Simulation summary

Fe<sub>3</sub>Br<sub>8</sub> (C2/m) was studied in r²SCAN+U+rVV10, where its electron mass (at 16° from [101]) equals 14 m_e and its electron mass (along b) equals 16 m_e. InCmBr<sub>6</sub> (C2) was studied in r²SCAN+rVV10, where its electron mass (at 10° from [101]) equals 0.66 m_e, its electron mass (along b) equals 0.81 m_e and its electron mass (at 12° from [10−1]) equals 1.6 m_e. Within r2SCAN meta-GGA, LiAgP2S6 (C2/c) is found to have an electron mass (at 10° from the normal to the ab plane) of 1.0 m_e, an electron mass (along b) of 2.0 m_e and an electron mass (at 10° from a) of 2.2 m_e. Within r2SCAN meta-GGA, Rb2PbBe2F8 (R-3m) is found to have an electron mass (in the ab plane) of 1.3 m_e and an electron mass (along c) of 2.8 m_e. dimorphite (As4S3) (Pnma) was studied in r²SCAN+rVV10, where its electron mass (along a) equals 0.86 m_e, its electron mass (along b) equals 1.8 m_e and its electron mass (along c) equals 2.0 m_e. Within r²SCAN+U+rVV10, NH<sub>4</sub>Co(HCO<sub>2</sub>)Cl<sub>2</sub> (C2/c) is found to have an electron mass (along b) of 18 m_e and an electron mass (at 4° from [10−1]) of 28 m_e. Sr<sub>3</sub>CoN<sub>3</sub> (P6<sub>3</sub>/m) was studied in r2SCAN meta-GGA, where its electron mass (in the ab plane) equals 0.32 m_e and its electron mass (along c) equals 1.6 m_e. Within r2SCAN meta-GGA, SrMgF<sub>4</sub> (strontium magnesium tetrafluoride) (Cmc2<sub>1</sub>) is found to have an electron mass (along b) of 0.53 m_e, an electron mass (along c) of 0.58 m_e and an electron mass (along a) of 0.62 m_e. Within r2SCAN meta-GGA, Cs<sub>3</sub>PO<sub>3</sub>F<sub>2</sub> (Fmm2) is found to have an electron mass (along b) of 0.43 m_e, an electron mass (along a) of 0.46 m_e and an electron mass (along c) of 0.48 m_e. KNa<sub>2</sub>FeO<sub>3</sub> (Pnma) was studied in r²SCAN+U, where its electron mass (along b) equals 0.67 m_e, its electron mass (along c) equals 0.86 m_e and its electron mass (along a) equals 0.88 m_e. Within r²SCAN+U, SrLaCoFeO<sub>6</sub> (Cm) is found to have an electron mass (along b) of 0.50 m_e, an electron mass (along c) of 0.58 m_e and an electron mass (normal to the bc plane) of 1.6 m_e. Within r²SCAN+rVV10, Tl<sub>2</sub>SrUSe<sub>4</sub> (P2/m) is found to have an electron mass (at 3° from a) of 1.6 m_e, an electron mass (along b) of 1.8 m_e and an electron mass (at 3° from the normal to the ab plane) of 36 m_e. CsK<sub>2</sub>V<sub>3</sub>F<sub>12</sub> (P-1) was studied in r²SCAN+U, where its electron mass (at 13° from [01−1]) equals 45 m_e. Rb<sub>2</sub>SrPu<sub>3</sub>O<sub>12</sub> (P-1) was studied in r2SCAN meta-GGA, where its electron mass (at 21° from the normal to the ab plane) equals 3.9 m_e and its electron mass (at 6° from [1−10]) equals 8.1 m_e. Ge4SeS3 (P-1) was studied in r²SCAN+rVV10, where its electron mass (normal to the ab plane) equals 0.17 m_e, its electron mass (at 35° from b) equals 0.66 m_e and its electron mass (at 37° from the normal to the bc plane) equals 0.91 m_e. C<sub>18</sub>H<sub>13</sub>N<sub>3</sub>O<sub>3</sub> (P-1) was studied in r²SCAN+rVV10, where its electron mass (at 6° from the normal to the bc plane) equals 10 m_e and its electron mass (at 9° from b) equals 24 m_e. ZnMnGa<sub>4</sub>S<sub>8</sub> (P-4) was studied in r2SCAN meta-GGA, where its electron mass (in the ab plane) equals 0.64 m_e and its electron mass (along c) equals 0.86 m_e. Cs<sub>2</sub>SrCu<sub>2</sub>H<sub>6</sub> (R-3m) was studied in r2SCAN meta-GGA, where its electron mass (in the ab plane) equals 1.1 m_e and its electron mass (along c) equals 5.4 m_e. Within r²SCAN+rVV10, Ba<sub>6</sub>Te<sub>2</sub>Se<sub>3</sub>S (C2/m) is found to have an electron mass (along b) of 0.40 m_e, an electron mass (along c) of 0.41 m_e and an electron mass (normal to the bc plane) of 0.43 m_e. C<sub>24</sub>H<sub>20</sub>N<sub>2</sub>O<sub>10</sub> (P1) was studied in r²SCAN+rVV10, where its electron mass (at 2° from a) equals 1.6 m_e. Within r2SCAN meta-GGA, Cu<sub>3</sub>TaSe<sub>2</sub>S<sub>2</sub> (Cmm2) is found to have an electron mass (along a) of 0.99 m_e, an electron mass (along b) of 1.2 m_e and an electron mass (along c) of 1.4 m_e. Within r2SCAN meta-GGA, BiZrTaO<sub>6</sub> (P-31c) is found to have an electron mass (in the ab plane) of 1.1 m_e and an electron mass (along c) of 0.58 m_e. Ca<sub>2</sub>MgTeO<sub>6</sub> (C2/m) was studied in r2SCAN meta-GGA, where its electron mass (along b) equals 0.47 m_e, its electron mass (at 12° from the normal to the bc plane) equals 0.58 m_e and its electron mass (at 12° from c) equals 0.67 m_e. Within r2SCAN meta-GGA, ZrH<sub>2</sub>Te (R3m) is found to have an electron mass (in the ab plane) of 0.34 m_e and an electron mass (along c) of 0.39 m_e. Within r²SCAN+rVV10, CeHIBr (P-3m1) is found to have an electron mass (in the ab plane) of 38 m_e. K<sub>2</sub>Ca(TeO<sub>3</sub>)<sub>2</sub> (R-3m) was studied in r2SCAN meta-GGA, where its electron mass (in the ab plane) equals 1.4 m_e and its electron mass (along c) equals 20 m_e. HgGaAlTe<sub>4</sub> (I-4) was studied in r²SCAN+rVV10, where its electron mass (in the ab plane) equals 0.24 m_e and its electron mass (along c) equals 0.60 m_e. Within r2SCAN meta-GGA, Ba2As2TeO9 (P-1) is found to have an electron mass (at 3° from [1−10]) of 0.95 m_e, an electron mass (at 5° from [110]) of 2.6 m_e and an electron mass (at 5° from the normal to the ab plane) of 36 m_e. AgUVO<sub>6</sub> (P2<sub>1</sub>/c) was studied in r2SCAN meta-GGA, where its electron mass (along b) equals 3.6 m_e and its electron mass (along c) equals 5.7 m_e. La<sub>2</sub>MgSnO<sub>6</sub> (P2<sub>1</sub>/c) was studied in r2SCAN meta-GGA, where its electron mass (along b) equals 0.58 m_e, its electron mass (at 3° from the normal to the ab plane) equals 0.73 m_e and its electron mass (at 3° from a) equals 0.84 m_e. CsZnScF<sub>6</sub> (Imma) was studied in r2SCAN meta-GGA, where its electron mass (along b) equals 2.1 m_e, its electron mass (along c) equals 6.9 m_e and its electron mass (along a) equals 7.2 m_e. LiTl<sub>3</sub>Cl<sub>6</sub> (P2<sub>1</sub>/c) was studied in r²SCAN+rVV10, where its electron mass (at 11° from the normal to the ab plane) equals 0.94 m_e, its electron mass (along b) equals 0.96 m_e and its electron mass (at 11° from a) equals 1.2 m_e.